Formula & Space group & Functional & Remark & Magnetic moment per atom [Bohr magnetons per atom] \\
\hline
BaV$_2$O$_6$ & C222 & r2SCAN+rVV10 & - & 0.0 \\
stannite Cu$_2$CdSiTe$_4$ & - & r²SCAN & - & 0.0 \\
Sc2Zr & C2/m & r²SCAN & the magnetic order is undecided & 0.2 \\
Rb$_3$GeO$_3$(NH$_2$) & P-1 & r²SCAN & - & 0.0 \\
CaPt2Zn2 & I4/mmm & r2SCAN+rVV10 & - & 0.0 \\
NiBe$_8$Ge$_3$Si$_4$P$_{16}$ & I-4 & r²SCAN & the magnetic order is undecided & 0.0 \\
Ti2V2O7 & C2/m & r2SCAN+U & - & 0.0 \\
InGa3N4 & Cm & r2SCAN+rVV10 & - & 0.0 \\